Calculated properties

rhombohedral FeO [R-3m, No. 166] was studied in r2SCANh, where its formation enthalpy equals -1.4 eV per atom. As measured, FeO (Fm-3m) has a formation enthalpy of -272 kJ/mol.

Within DFT-r2SCAN, SrCaMg2Si2 [P4/nmm] is found to have a formation enthalpy of -0.5 eV per atom.

Within r2SCAN+rVV10, tetragonal RbPd2Te2 [I4/mmm, No. 139] is found to have a formation enthalpy of -0.6 eV per atom.

monoclinic Na2CrO3 [C2/m, No. 12] was studied in r2SCAN+U, where its formation enthalpy equals -2.0 eV per atom.

orthorhombic Zr2IBr3 [Pmn21, No. 31] was studied in r2SCAN+rVV10, where its formation enthalpy equals -1.4 eV per atom.

Within DFT-PBE, hexagonal CeAuIn [P-62m, No. 189] is found to have a formation enthalpy of -0.6 eV per atom.

Within r2SCAN+U, orthorhombic CsWCl4 [Cmcm, No. 63] is found to have a formation enthalpy of -1.4 eV per atom.

Within DFT-r2SCAN, Hf3Ta5V16 [P-43m] is found to have a formation enthalpy of 0.0 eV per atom.